Computed values

## hydroxylated h-La₂O₃(0001) with 10.0 OH nm⁻², F atom (bonded to C; one of 6 alike) of intact adsorbed hexafluoroacetylacetone (enol), adsorbed at a surface density of 0.83 × 10¹⁴ per cm²
r2SCAN+rVV10 results
remark: one of several forms of this termination; the surface is metastable, as it has a lower form; a bond of the surface opens
d_F-C: 1.33 Å
vertical distance above the highest heavy atom of the adsorbate-free surface: 3.3 Å

## cubic diamond (carbon), substitutional F dopant (FC), C3v-symmetric defect, net charge -1
RPBE at r2SCAN's lattice results
bond length r(F–C) in the defect centre: 1.344 Å

## bare MgO(100), F atom (in C5HF6O2; bonded to C; one of 6 alike) of reacted hexafluoroacetylacetone (enol) (split into C5HF6O2 (on Mg) and H (on O)), coverage 0.71 per nm²
r2SCAN+rVV10 results
remark: other products may be lower
d_F-C: 1.36 Å
vertical distance above the highest heavy atom of the adsorbate-free surface: 2.5 Å

## 4H-silicon carbide in #186, complex formed by F in an interstitial position and a Mg substitutional on Si (Fᵢ–Mg_Si), 4H polytype, charge state +1, C1 symmetry, close to Cs
HSE06 at r2SCAN's lattice results
remark: the ground state's spin is unsure
bond length r(F–C) in the defect centre: 1.444 Å
bond length r(Mg–F) in the defect centre: 1.782 Å